First-principles data

Compound	Space group	Case	Method	Calculated bandgap energy [eV]	measured
Zn₂Al₂N₂SO	#6	in the unit cell of Zn₂Ga₂N₂SO	PBEsol	0.8	-
Ga₂Si₂O₇	#12	-	HSE06	5.7	-
Ni₃AlS₄	#121	-	BLYP	0.0	-
W₂Co₃Ag₃	#38	under 5 GPa	MS2	0.0	-
c-zirconium(IV) nitride	-	-	mTASK	1.3	band gap 1.6 eV (cubic Th3P4 type, direct; spectroscopy combined with theory, soft X-ray spectroscopy)
Ti₃InO	#63	under 3 GPa	r2SCAN	0.0	-
PbHg₂SnS₄	#47	-	HSE06	0.0	-
Ge₄Si₃C	#160	-	r2SCAN	0.0	-
V₂CSb	#194	(0001) plane strained biaxially by +4.5%	HSE06	0.0	-
Ca2AgSbS4	Imma	Imma order with 62% unlike pairs	r2SCAN	0.0	-
C₁₀H₄N₂S₂	#14	(010) biaxial strain, ε_∥ = +3%, ε_⊥ = 0	LDA	1.9	-
CsMnSb	#129	-	HSE06	1.4	-